First-principles data

With HSE, we obtain for N on O's site near the interface of amorphous Al2O3 on amorphous InGaZn4O7 (2.3 Å into the amorphous Al2O3 from interface 1, at a site bonded to 4 Al) (remark: one site in one model; its depth differs with its charge) a net spin moment, q = +2 of 1 μ_B, a closest-neighbor bond length of the N atom, to O, charge state +2 of 1.325 Å, a Q(N) from IAO analysis, charge state +2 of -0.41 e and a Hirshfeld spin moment of the N atom carrying the most spin, charge state +2 of 0.55 μ_B.